Computed values

Mo4Mn5CrFe2 (C2/m) by PBEsol (remark: doubtful: the cell and its end members may not have kept one structure) → energy of mixing ΔE_mix (reference states: Mo2Cr3Fe and Mo2Mn3Fe, both in space group R-3m) -6.643 meV/atom